Calculated properties

With PBE, we obtain for Ta1 V1 (Cmmm, orthorhombic) (superlattice, 1/1 stacking) an average distance from Ta to its 8 nearest neighbors of 2.755 angstrom.
Calculations on Mo4 Ta1 W1 (Cmme, orthorhombic) (superlattice, 2/2 stacking) with r²SCAN yield an average distance from Ta to its 8 nearest neighbors of 2.774 angstrom.